Relaxed structures from a DFT study of interstitial H near the interface of HfO2/SiO2 on Si0.75Ge0.25(001) strained to Si

They can include metastable forms and reference structures, such as a clean host or a free molecule. Learned potentials proposed many of the starting structures, and made any amorphous part.

A periodic cell (Ge22H5Hf33O130Si100, net moment 1 μB), relaxed in r2SCAN:
290
Lattice="10.8885 0 0 0 10.8885 0 1.0626 -0.3853 38.1647" pbc="T T T"
O 2.856 2.749 0.071
O 8.322 8.124 0.124
Si 4.059 3.85 0.218
Si 9.485 9.262 0.199
Si 1.603 1.739 0.323
Si 2.008 7.05 0.291
Si 4.08 9.38 0.277
Si 7.213 6.972 0.4
Si 7.512 1.794 0.483
Si 9.152 3.563 0.482
Ge 2.834 0.046 1.537
Si 0.253 8.129 1.495
Si 8.524 0.043 1.629
Si 5.687 2.764 1.605
Si 3.084 5.494 1.626
Ge 5.598 8.172 1.627
Ge 8.312 5.38 1.73
Ge 0.078 2.746 1.76
Si 4.305 1.362 2.932
Ge 1.575 4.201 2.985
Si 9.819 6.78 2.956
Si 1.529 9.51 2.966
Ge 7.032 9.605 2.963
Si 6.926 4.079 3.13
Si 4.347 6.788 3.099
Si 9.777 1.282 3.167
Ge 2.943 2.724 4.349
Ge 8.413 8.152 4.343
Si 5.623 0.027 4.365
Si 8.357 2.7 4.42
Si 0.221 5.497 4.419
Si 2.919 8.176 4.354
Si 5.662 5.461 4.509
Si 0.266 10.832 4.465
Si 6.985 1.355 5.746
Si 4.298 9.515 5.743
Si 1.6 1.354 5.794
Si 4.267 4.094 5.777
Si 9.761 4.083 5.756
Si 1.571 6.844 5.753
Si 7.056 6.819 5.816
Si 9.748 9.511 5.774
Si 2.977 0.002 7.129
Ge 8.361 -0.008 7.137
Ge 5.621 2.706 7.133
Si 8.45 5.467 7.14
Si 0.22 2.722 7.151
Ge 2.911 5.47 7.154
Ge 11.075 8.14 7.173
Si 5.665 8.178 7.161
Si 4.3 1.323 8.54
Si 9.748 1.362 8.521
Si 1.543 4.102 8.544
Ge 7.045 4.11 8.492
Si 4.317 6.806 8.542
Ge 1.58 9.559 8.541
Si 9.73 6.792 8.605
Si 7.012 9.521 8.562
Si 2.932 2.713 9.826
Si 5.694 0.018 9.929
Si 11.039 -0.008 9.911
Ge 8.367 2.692 9.94
Si 5.688 5.457 9.884
Si 11.101 5.443 9.962
Ge 2.972 8.168 9.962
Si 8.354 8.172 9.955
Si 1.547 1.387 11.141
Si 4.526 3.846 11.102
Si 9.691 4.117 11.285
Si 6.966 6.822 11.303
Si 1.504 6.871 11.338
Si 4.37 9.566 11.293
Si 7.026 1.317 11.389
Si 9.68 9.556 11.362
H 3.744 4.936 12.078
Ge 2.953 0.108 12.521
Ge 11.051 2.671 12.543
Si 5.701 2.686 12.748
Ge 8.323 5.478 12.7
Si 11.066 8.219 12.706
Si 8.344 -0.026 12.806
Ge 5.659 8.197 12.765
Si 2.723 5.812 12.982
Ge 1.499 4.078 13.941
Si 1.633 9.62 13.907
Si 9.753 1.349 14.079
Si 4.277 1.363 14.069
Si 9.721 6.863 14.085
Si 6.943 4.12 14.154
Si 4.207 7.025 14.297
Ge 7.016 9.539 14.362
Si 2.637 2.526 15.247
Si 0.528 0.208 15.32
Si 8.657 2.984 15.334
Si 10.855 5.218 15.271
Si 3.259 8.876 15.428
Si 5.066 10.498 15.431
Si 5.804 5.773 15.467
Si 8.229 7.839 15.636
O 1.575 1.389 15.759
O 9.728 4.137 15.842
O 7.051 6.741 15.895
H 0.747 5.834 16.364
O 3.071 3.316 16.596
O 8.128 2.194 16.667
O 11.158 10.282 16.73
H 5.348 0.079 16.819
O 5.099 5.41 16.891
O 2.462 8.714 16.881
O 8.873 8.074 17.135
Si 1.234 9.399 17.715
Si 2.579 3.391 18.136
O 6.45 3.551 18.079
Si 7.835 2.715 18.172
O 1.049 3.978 18.233
O 10.011 5.912 18.188
Si 5.295 4.659 18.299
Si 9.76 7.502 18.377
O 11.187 8.264 18.389
O 9.208 3.461 18.658
O 2.67 1.912 18.758
O 3.804 4.234 18.817
Si 10.483 4.484 18.819
O 1.899 10.289 18.888
O 7.434 1.495 19.129
O 5.933 5.589 19.463
Si 2.041 0.786 19.714
O 8.978 7.747 19.806
O 11.439 1.332 20.082
O 6.659 10.07 20.152
Si 7.521 0.548 20.422
O 10.717 4.717 20.391
O 9.119 0.268 20.606
Si 6.376 5.194 20.974
O 2.913 0.587 21.053
Si 10.371 1.049 21.235
O 7.82 4.535 21.241
Si 9.181 7.997 21.399
Hf 5.988 8.802 21.483
O 5.273 4.16 21.601
O 6.374 6.665 21.681
O 7.064 1.213 21.814
O 3.239 5.758 21.828
O 10.354 8.957 21.753
Hf 9.704 4.469 22
O 4.136 8.231 22.05
O 10.005 2.423 22.09
O 9.309 6.584 22.248
O 7.844 8.577 22.232
O 2.839 3.144 22.338
O 1.536 7.698 22.315
Si 3.877 4.367 22.358
O 11.026 0.284 22.508
Si 3 7.185 22.535
O 5.377 10.28 22.743
Hf 3.137 1.035 22.964
O 11.282 4.819 23.312
Hf 0.679 9.235 23.291
Hf 7.57 6.638 23.504
O 2.571 9.954 23.457
Hf 6.566 0.849 23.703
O 4.893 1.962 23.753
O 1.575 1.813 23.903
O 3.828 4.603 24.015
O 6.459 5.008 23.982
Hf 10.42 1.538 24.134
O 8.848 4.863 24.118
O 8.393 1.976 24.179
O 3.333 7.207 24.211
O 5.867 7.615 24.208
Hf 1.834 3.828 24.338
Hf 4.425 9.193 24.291
O 11.451 7.825 24.825
Hf 10.419 6.03 24.901
O 10.623 10.594 24.899
O 8.721 7.451 24.956
Hf 5.029 5.921 25.148
O 6.21 10.144 25.055
O 3.705 0.335 25.221
Hf 7.49 3.604 25.176
O 10.987 3.077 25.424
O 1.37 5.478 25.634
O 6.567 1.666 25.716
Hf 4.532 2.196 25.891
O 2.706 3.008 26.062
O 5.577 4.009 26.092
Hf 2.146 7.314 26.172
O 3.706 8.77 26.194
O 6.692 6.263 26.485
O 3.749 6.02 26.671
O 8.591 9.762 26.688
O 9.779 5.988 26.775
Hf 6.805 -0.254 26.921
O 1.444 0.769 27.008
Hf 8.287 7.58 26.95
O 1.269 9.112 27.032
Hf 10.51 10.411 26.952
O 7.986 3.749 27.068
Hf 3.008 10.468 27.068
O 9.913 1.445 27.188
Hf 0.929 2.709 27.318
O 4.681 0.878 27.517
O 6.483 8.804 27.717
Hf 6.499 4.906 28.053
O 1.936 6.897 28.234
O 9.961 7.937 28.186
O 7.258 1.121 28.354
O 10.379 3.904 28.363
Hf 8.867 2.485 28.537
O 2.231 3.783 28.479
O 4.895 3.653 28.609
Hf 3.367 5.464 28.652
O 8.011 6.163 28.712
Hf 9.943 5.844 28.914
O 5.214 6.375 29.008
O 2.758 9.713 29.028
O 10.609 10.326 29.035
Hf 0.822 8.502 29.139
Hf 5.59 1.869 29.363
O 0.916 1.857 29.505
Hf 5.757 8.314 29.548
O 7.289 3.458 29.562
O 5.402 10.47 29.818
O 3.721 1.494 30.055
O 11.059 6.924 30.274
O 9.269 1.87 30.432
Hf 2.349 2.957 30.357
O 2.899 5.099 30.54
O 7.374 8.189 30.525
Hf 10.891 0.479 30.744
Hf 3.6 10.349 30.679
O 9.527 4.655 30.894
O 4.392 8.454 31.045
O 0.906 9.348 31.047
O 5.842 2.491 31.394
Hf 7.92 3.23 31.553
O 1.938 0.842 31.758
O 1.045 3.674 31.807
Si 10.566 4.489 32.111
Si 7.7 8.39 32.094
O 3.491 3.364 32.228
O 7.063 4.916 32.225
Hf 11.153 7.853 32.299
O 9.871 0.08 32.433
O 2.381 7.197 32.416
O 9.16 7.828 32.362
O 7.451 9.938 32.463
Hf 2.502 5.169 32.615
Si 4.822 2.585 32.669
O 7.794 1.69 32.785
O 11.223 5.797 32.781
O 6.487 7.577 32.91
O 3.202 9.821 32.856
O 4.253 1.1 33.037
Si 8.397 0.23 33.075
Si 2.739 0.46 33.145
O 4.713 5.927 33.094
Hf 4.042 7.935 33.116
O 9.743 3.568 33.207
Si 6.362 5.923 33.241
O 5.434 3.303 34
O 11.19 8.707 34.089
O 1.915 0.764 34.462
O 2.429 5.17 34.576
O 8.253 0.043 34.698
O 7.175 5.822 34.654
Si 9.967 3.415 34.869
O 3.404 7.585 34.972
O 11.496 2.868 35.204
O 8.776 2.487 35.409
O 9.628 4.895 35.41
O 9.25 7.452 35.392
O 3.478 2.528 35.475
Si 5.106 2.778 35.526
Si 10.749 8.119 35.518
Si 1.946 1.948 35.581
Si 8.48 6.042 35.609
Si 2.428 6.422 35.597
Si 7.795 1.218 35.707
O 6.182 1.543 35.659
O 11.809 6.952 35.877
O 5.447 3.773 36.775
O 10.813 9.194 36.766
O 1.853 1.256 37.043
O 2.84 5.846 37.064
O 7.869 5.963 37.112
O 8.119 0.752 37.21
H 5.797 9.569 37.237
H 10.713 3.617 37.33
O 4.029 7.896 37.964

A periodic cell (Ge22H5Hf33O130Si100, charge -1), relaxed in r2SCAN:
290
Lattice="10.8885 0 0 0 10.8885 0 1.0626 -0.3853 38.1647" pbc="T T T"
O 2.858 2.747 0.05
O 8.327 8.118 0.104
Si 4.061 3.846 0.225
Si 9.489 9.257 0.205
Si 1.609 1.736 0.329
Si 2.014 7.045 0.299
Si 4.086 9.37 0.28
Si 7.218 6.969 0.406
Si 7.522 1.785 0.485
Si 9.159 3.555 0.483
Ge 2.841 0.039 1.536
Si 0.258 8.124 1.498
Si 8.531 0.036 1.637
Si 5.693 2.749 1.593
Si 3.084 5.49 1.638
Ge 5.604 8.169 1.635
Ge 8.319 5.375 1.728
Ge 0.085 2.743 1.765
Si 4.315 1.358 2.926
Ge 1.575 4.197 3.003
Si 9.824 6.774 2.96
Si 1.534 9.506 2.968
Ge 7.04 9.599 2.976
Si 6.93 4.063 3.119
Si 4.35 6.788 3.109
Si 9.785 1.277 3.174
Ge 2.963 2.72 4.349
Si 5.628 0.028 4.371
Si 8.362 2.697 4.423
Si 0.216 5.498 4.438
Ge 8.42 8.14 4.351
Si 2.925 8.184 4.368
Si 5.665 5.439 4.497
Si 0.278 10.829 4.47
Si 1.626 1.352 5.789
Si 6.989 1.357 5.753
Si 4.272 4.094 5.791
Si 9.751 4.082 5.777
Si 1.578 6.847 5.762
Si 7.055 6.786 5.802
Si 4.301 9.53 5.762
Si 9.757 9.508 5.776
Ge 8.37 -0.008 7.13
Si 0.252 2.723 7.131
Si 5.67 8.147 7.128
Si 2.99 0.028 7.165
Ge 5.623 2.707 7.152
Ge 2.918 5.475 7.168
Si 8.422 5.454 7.172
Ge 11.082 8.142 7.183
Si 9.777 1.37 8.485
Si 7.011 9.489 8.51
Si 4.299 1.365 8.595
Si 1.551 4.102 8.556
Ge 6.998 4.12 8.552
Si 4.324 6.816 8.553
Si 9.728 6.785 8.604
Ge 1.589 9.568 8.552
Si 5.695 -0.052 9.854
Si 11.043 0.007 9.904
Ge 8.425 2.701 9.887
Si 2.965 2.802 9.913
Si 8.366 8.185 9.931
Si 11.095 5.445 9.958
Si 5.632 5.468 9.96
Ge 2.969 8.174 9.97
Si 7.237 1.091 11.136
Si 1.549 1.411 11.132
Si 9.69 4.118 11.293
Si 1.534 6.83 11.35
Si 6.981 6.847 11.288
Si 4.379 9.574 11.296
Si 9.698 9.55 11.336
Si 4.253 4.184 11.391
H 6.313 2.084 12.08
Ge 2.962 0.13 12.501
Ge 11.046 2.67 12.552
Ge 8.317 5.488 12.692
Si 2.942 5.578 12.725
Si 11.078 8.204 12.684
Si 8.376 -0.055 12.779
Ge 5.685 8.213 12.762
Si 5.369 3.039 13.073
Ge 1.543 4.099 13.892
Si 1.625 9.647 13.882
Si 9.726 1.342 14.061
Si 4.189 1.353 14.149
Si 9.705 6.872 14.089
Si 4.219 6.942 14.194
Si 6.966 4.225 14.251
Ge 7.036 9.582 14.349
Si 10.888 5.235 15.229
Si 0.493 0.212 15.313
Si 2.557 2.515 15.271
Si 8.687 3.008 15.322
Si 3.235 8.803 15.345
Si 5.032 10.441 15.402
Si 5.834 5.857 15.499
Si 8.232 7.899 15.638
O 1.42 1.466 15.826
O 9.809 4.116 15.836
O 6.973 6.924 15.999
H 0.771 5.848 16.335
O 3.038 3.324 16.604
O 8.145 2.229 16.665
O 11.155 10.238 16.708
H 5.288 -0.038 16.815
O 2.451 8.648 16.826
O 5.095 5.444 16.903
O 8.919 8.128 17.131
Si 1.258 9.37 17.67
Si 2.571 3.405 18.14
O 6.435 3.552 18.098
Si 7.833 2.735 18.161
O 10.009 5.933 18.176
O 1.043 3.99 18.259
Si 5.285 4.674 18.291
Si 9.781 7.527 18.363
O 11.218 8.268 18.419
O 9.192 3.491 18.677
O 2.674 1.934 18.784
O 3.798 4.251 18.822
Si 10.475 4.508 18.806
O 1.952 10.284 18.823
O 7.456 1.501 19.12
O 5.928 5.594 19.469
Si 2.047 0.764 19.677
O 8.989 7.754 19.803
O 11.43 1.274 20.05
O 6.652 10.078 20.146
Si 7.516 0.556 20.409
O 10.702 4.75 20.386
O 9.106 0.251 20.629
O 2.899 0.564 21.038
Si 6.369 5.188 20.971
Si 10.376 1.03 21.22
O 7.812 4.534 21.259
Si 9.18 7.992 21.393
Hf 5.987 8.794 21.459
O 5.269 4.151 21.602
O 6.363 6.656 21.689
O 7.047 1.226 21.799
O 3.236 5.754 21.828
O 10.344 8.954 21.774
Hf 9.703 4.463 21.985
O 10.021 2.415 22.069
O 4.139 8.227 22.063
O 7.835 8.568 22.221
O 2.831 3.138 22.328
O 9.308 6.581 22.251
O 1.537 7.695 22.317
Si 3.872 4.359 22.35
O 11.041 0.281 22.5
Si 2.999 7.18 22.536
O 5.386 10.267 22.732
Hf 3.128 1.026 22.938
O 11.278 4.81 23.311
Hf 0.682 9.233 23.292
Hf 7.566 6.627 23.496
O 2.576 9.951 23.456
Hf 6.564 0.845 23.684
O 4.884 1.947 23.74
O 1.58 1.807 23.901
O 3.826 4.591 24.011
O 6.456 4.996 23.984
Hf 10.423 1.535 24.117
O 8.846 4.86 24.121
O 8.396 1.973 24.166
O 3.331 7.196 24.212
O 5.867 7.602 24.219
Hf 1.832 3.821 24.333
Hf 4.431 9.183 24.282
O 11.45 7.823 24.826
Hf 10.417 6.028 24.892
O 10.623 10.595 24.895
O 8.717 7.447 24.951
O 6.213 10.139 25.046
Hf 5.026 5.911 25.147
O 3.709 0.324 25.225
Hf 7.491 3.598 25.172
O 10.987 3.065 25.421
O 1.366 5.472 25.63
O 6.567 1.662 25.701
Hf 4.528 2.185 25.875
O 2.705 3.003 26.06
O 5.575 3.999 26.095
Hf 2.146 7.307 26.17
O 3.706 8.761 26.19
O 6.69 6.258 26.487
O 3.747 6.011 26.67
O 8.594 9.759 26.684
O 9.778 5.985 26.769
Hf 6.809 -0.255 26.909
Hf 8.287 7.574 26.944
Hf 10.513 10.408 26.948
O 1.447 0.763 27.008
O 1.271 9.108 27.03
O 7.986 3.744 27.065
Hf 3.013 10.461 27.065
O 9.916 1.44 27.192
Hf 0.931 2.703 27.315
O 4.683 0.88 27.512
O 6.481 8.807 27.712
Hf 6.5 4.901 28.052
O 1.937 6.894 28.232
O 9.962 7.933 28.182
O 7.258 1.121 28.345
O 10.381 3.901 28.358
Hf 8.869 2.482 28.535
O 2.231 3.78 28.477
O 4.895 3.658 28.619
Hf 3.37 5.46 28.653
O 8.013 6.157 28.71
Hf 9.946 5.841 28.91
O 5.215 6.377 29.005
O 2.763 9.708 29.028
O 10.611 10.321 29.032
Hf 0.824 8.497 29.138
Hf 5.59 1.867 29.362
O 0.917 1.854 29.502
Hf 5.756 8.316 29.544
O 7.292 3.455 29.561
O 5.405 10.473 29.819
O 3.72 1.493 30.049
O 11.062 6.919 30.269
O 9.272 1.866 30.428
Hf 2.35 2.955 30.356
O 2.898 5.096 30.538
O 7.373 8.186 30.519
Hf 10.893 0.475 30.742
Hf 3.602 10.349 30.68
O 9.531 4.652 30.889
O 4.395 8.455 31.043
O 0.906 9.344 31.045
O 5.842 2.49 31.391
Hf 7.921 3.228 31.553
O 1.939 0.837 31.754
O 1.045 3.669 31.806
Si 10.567 4.485 32.11
Si 7.702 8.385 32.089
O 3.493 3.361 32.226
O 7.064 4.915 32.219
Hf 11.157 7.851 32.303
O 9.871 0.077 32.428
O 2.384 7.193 32.413
O 9.163 7.824 32.351
O 7.454 9.934 32.455
Hf 2.504 5.164 32.618
Si 4.824 2.582 32.669
O 7.794 1.684 32.774
O 11.225 5.794 32.776
O 6.491 7.573 32.905
O 3.2 9.817 32.853
O 4.255 1.093 33.024
Si 8.397 0.226 33.072
Si 2.739 0.456 33.145
O 4.716 5.925 33.09
Hf 4.044 7.931 33.119
O 9.741 3.567 33.203
Si 6.366 5.919 33.241
O 5.438 3.297 33.998
O 11.186 8.707 34.086
O 1.915 0.76 34.459
O 2.435 5.169 34.574
O 7.179 5.818 34.649
O 8.251 0.039 34.691
Si 9.969 3.411 34.871
O 3.405 7.582 34.968
O 11.5 2.864 35.19
O 8.776 2.48 35.396
O 9.629 4.892 35.404
O 9.251 7.448 35.38
O 3.481 2.523 35.46
Si 5.109 2.776 35.531
Si 10.748 8.118 35.521
Si 1.949 1.943 35.583
Si 8.481 6.04 35.614
Si 2.43 6.418 35.603
Si 7.798 1.211 35.711
O 6.186 1.539 35.655
O 11.809 6.946 35.86
O 5.447 3.774 36.773
O 10.819 9.19 36.764
O 1.857 1.254 37.04
O 2.839 5.844 37.064
O 7.869 5.963 37.11
O 8.135 0.741 37.204
H 5.801 9.555 37.234
H 10.715 3.598 37.324
O 4.039 7.883 37.956

A periodic cell (Ge22H5Hf33O130Si100, charge -1), relaxed in r2SCAN:
290
Lattice="10.8885 0 0 0 10.8885 0 1.0626 -0.3853 38.1647" pbc="T T T"
O 2.819 2.796 0.05
O 8.295 8.159 0.101
Si 4.026 3.891 0.22
Si 9.459 9.296 0.201
Si 1.58 1.773 0.33
Si 1.983 7.085 0.302
Si 4.054 9.412 0.28
Si 7.191 7.006 0.404
Si 7.485 1.829 0.493
Si 9.126 3.594 0.487
Ge 2.814 0.083 1.541
Si 0.227 8.166 1.499
Si 8.495 0.075 1.635
Si 5.655 2.811 1.593
Si 3.052 5.531 1.642
Ge 5.574 8.206 1.63
Ge 8.292 5.418 1.731
Ge 0.053 2.78 1.766
Si 4.282 1.413 2.928
Ge 1.543 4.235 3.003
Si 9.794 6.817 2.964
Si 1.504 9.549 2.969
Ge 7.005 9.639 2.972
Si 6.892 4.119 3.121
Si 4.32 6.831 3.112
Si 9.749 1.315 3.173
Si 5.601 0.086 4.36
Si 8.314 2.736 4.411
Ge 2.919 2.76 4.362
Si 0.185 5.532 4.436
Si 2.897 8.228 4.369
Ge 8.389 8.184 4.354
Si 0.241 -0.022 4.471
Si 5.636 5.498 4.514
Si 4.271 9.602 5.745
Si 1.567 1.391 5.804
Si 6.968 1.389 5.764
Si 4.249 4.128 5.789
Si 9.693 4.119 5.757
Si 1.556 6.874 5.758
Si 7.024 6.86 5.824
Si 9.731 9.54 5.785
Si 11.049 2.754 7.128
Si 5.64 8.255 7.132
Ge 8.35 0.023 7.155
Si 2.952 0.069 7.165
Ge 5.603 2.736 7.155
Ge 2.894 5.503 7.164
Si 8.392 5.496 7.166
Ge 11.061 8.166 7.181
Si 9.738 1.384 8.548
Si 1.498 4.108 8.507
Ge 7.002 4.134 8.547
Si 4.318 6.879 8.501
Si 4.286 1.38 8.596
Si 9.709 6.809 8.605
Ge 1.567 9.588 8.553
Si 6.999 9.551 8.575
Si 2.879 2.802 9.832
Si 11.046 0.013 9.941
Si 11.089 5.452 9.944
Si 5.631 5.552 9.863
Si 5.687 0.046 9.955
Ge 8.343 2.702 9.972
Ge 2.961 8.185 9.958
Si 8.353 8.19 9.957
Si 4.105 4.338 11.081
Si 1.587 1.393 11.165
Si 9.713 4.107 11.291
Si 1.544 6.818 11.32
Si 6.987 6.815 11.296
Si 4.378 9.56 11.303
Si 7.058 1.285 11.44
Si 9.708 9.529 11.382
H 4.977 3.375 12.13
Ge 3.008 0.111 12.564
Ge 11.071 2.648 12.558
Ge 8.336 5.446 12.706
Si 2.948 5.553 12.654
Si 11.099 8.168 12.688
Si 8.362 -0.052 12.836
Ge 5.681 8.165 12.759
Si 5.961 2.421 13.117
Ge 1.637 4.029 13.871
Si 1.683 9.555 13.893
Si 9.8 1.296 14.086
Si 9.78 6.788 14.099
Si 4.374 1.202 14.231
Si 4.247 6.834 14.172
Si 7.107 4.058 14.268
Ge 7.051 9.473 14.367
Si 2.697 2.458 15.248
Si 0.587 0.15 15.303
Si 11.021 5.178 15.253
Si 8.836 2.963 15.391
Si 3.255 8.657 15.38
Si 5.87 5.712 15.452
Si 5.058 10.252 15.506
Si 8.273 7.784 15.626
O 1.596 1.359 15.766
O 9.991 4.04 15.907
O 7.064 6.728 15.928
H 0.898 5.837 16.337
O 3.071 3.299 16.595
O 8.276 2.176 16.722
O 11.214 10.226 16.722
O 2.444 8.548 16.85
O 5.124 5.378 16.877
H 5.304 10.634 16.929
O 8.906 8.05 17.136
Si 1.281 9.325 17.688
Si 2.621 3.358 18.137
O 6.52 3.544 18.067
Si 7.903 2.709 18.192
O 10.06 5.897 18.179
O 1.104 3.961 18.292
Si 5.339 4.63 18.276
Si 9.788 7.483 18.373
O 11.204 8.257 18.436
O 9.252 3.461 18.737
O 2.706 1.875 18.757
O 3.864 4.179 18.818
Si 10.535 4.484 18.831
O 1.993 10.228 18.84
O 7.466 1.498 19.151
O 5.959 5.564 19.456
Si 2.081 0.722 19.675
O 8.994 7.707 19.81
O 0.576 1.239 20.044
O 6.672 10.06 20.154
Si 7.541 0.533 20.424
O 10.753 4.756 20.408
O 9.133 0.232 20.622
O 2.93 0.546 21.041
Si 6.385 5.173 20.967
Si 10.403 1.012 21.212
O 7.829 4.524 21.263
Si 9.193 7.97 21.396
Hf 5.999 8.782 21.468
O 5.283 4.141 21.602
O 6.373 6.643 21.68
O 7.081 1.196 21.818
O 3.248 5.742 21.828
O 10.354 8.94 21.768
Hf 9.722 4.449 21.984
O 10.042 2.399 22.057
O 4.146 8.216 22.057
O 7.849 8.548 22.224
O 2.846 3.125 22.327
O 9.326 6.566 22.263
O 1.546 7.682 22.316
Si 3.885 4.347 22.351
O 11.062 0.268 22.498
Si 3.009 7.168 22.535
O 5.396 10.256 22.739
Hf 3.141 1.016 22.943
O 11.287 4.797 23.316
Hf 0.691 9.22 23.289
Hf 7.576 6.614 23.494
O 2.585 9.938 23.458
Hf 6.576 0.831 23.697
O 4.898 1.938 23.741
O 1.591 1.8 23.902
O 3.836 4.58 24.012
O 6.463 4.987 23.986
Hf 10.434 1.527 24.111
O 8.854 4.848 24.123
O 8.408 1.967 24.17
O 3.339 7.187 24.211
O 5.874 7.594 24.211
Hf 1.842 3.813 24.337
Hf 4.437 9.174 24.285
O 11.456 7.815 24.825
Hf 10.422 6.02 24.893
O 10.626 10.59 24.894
O 8.719 7.438 24.951
Hf 5.032 5.905 25.147
O 6.214 10.13 25.056
O 3.712 0.322 25.222
Hf 7.5 3.59 25.174
O 10.994 3.054 25.421
O 1.371 5.466 25.632
O 6.576 1.655 25.707
Hf 4.535 2.183 25.876
O 2.712 2.997 26.065
O 5.582 3.994 26.097
Hf 2.149 7.302 26.172
O 3.708 8.757 26.191
O 6.69 6.259 26.487
O 3.752 6.007 26.67
O 8.594 9.757 26.684
O 9.782 5.984 26.77
Hf 6.811 -0.255 26.919
Hf 8.289 7.573 26.943
Hf 10.514 10.407 26.949
O 1.447 0.761 27.008
O 1.273 9.107 27.029
O 7.989 3.745 27.067
Hf 3.013 10.46 27.062
O 9.915 1.438 27.197
Hf 0.931 2.7 27.319
O 4.684 0.88 27.513
O 6.481 8.807 27.717
Hf 6.501 4.903 28.053
O 1.939 6.893 28.232
O 9.965 7.935 28.178
O 7.257 1.123 28.353
O 10.382 3.902 28.359
Hf 8.869 2.484 28.538
O 2.23 3.78 28.479
O 4.894 3.663 28.62
Hf 3.372 5.458 28.656
O 8.015 6.161 28.708
Hf 9.947 5.843 28.91
O 5.216 6.379 29.009
O 2.762 9.711 29.027
O 10.609 10.323 29.033
Hf 0.825 8.5 29.138
Hf 5.587 1.871 29.364
O 0.912 1.855 29.503
Hf 5.75 8.319 29.548
O 7.289 3.459 29.561
O 5.4 10.48 29.822
O 3.715 1.5 30.05
O 11.06 6.925 30.27
O 9.27 1.873 30.432
Hf 2.342 2.96 30.36
O 2.89 5.102 30.54
O 7.368 8.198 30.521
Hf 10.887 0.479 30.744
Hf 3.595 10.356 30.68
O 9.525 4.661 30.886
O 4.387 8.463 31.044
O 0.904 9.351 31.045
O 5.834 2.501 31.392
Hf 7.915 3.238 31.554
O 1.932 0.848 31.754
O 1.036 3.678 31.808
Si 10.558 4.496 32.109
Si 7.696 8.393 32.092
O 3.482 3.369 32.227
O 7.054 4.925 32.218
Hf 11.149 7.861 32.304
O 9.864 0.085 32.432
O 2.376 7.203 32.414
O 9.156 7.829 32.351
O 7.449 9.941 32.465
Hf 2.496 5.175 32.622
Si 4.816 2.593 32.67
O 7.785 1.693 32.773
O 11.217 5.804 32.777
O 6.481 7.582 32.903
O 3.194 9.829 32.854
O 4.247 1.105 33.029
Si 8.39 0.237 33.079
Si 2.731 0.468 33.146
O 4.705 5.935 33.09
Hf 4.035 7.942 33.12
O 9.726 3.583 33.201
Si 6.355 5.929 33.24
O 5.424 3.316 33.996
O 11.174 8.725 34.083
O 1.903 0.776 34.458
O 2.422 5.189 34.578
O 7.166 5.831 34.649
O 8.237 0.061 34.699
Si 9.952 3.432 34.87
O 3.394 7.6 34.968
O 11.482 2.882 35.189
O 8.755 2.505 35.394
O 9.616 4.914 35.401
O 9.236 7.469 35.377
O 3.462 2.542 35.456
Si 5.089 2.8 35.53
Si 10.732 8.141 35.518
Si 1.931 1.961 35.581
Si 8.467 6.061 35.612
Si 2.415 6.441 35.604
Si 7.778 1.237 35.713
O 6.165 1.563 35.657
O 11.793 6.97 35.859
O 5.421 3.805 36.767
O 10.798 9.217 36.759
O 1.835 1.277 37.039
O 2.82 5.875 37.07
O 7.853 5.99 37.108
O 8.107 0.778 37.211
H 5.765 9.596 37.232
H 10.68 3.632 37.325
O 4.003 7.928 37.959
